First-principles data

Q: What does DFT-LDA give for the As_Sn defect in Fe₂TlSnO₆ [R3] (1 in 4)?
A: The largest atomic spin magnetic moment is 3.601 μ_B.

Q: What does r²SCAN+D3(BJ) give for tavorite VPO₄F?
A: The largest atomic spin magnetic moment is 0.872 μ_B.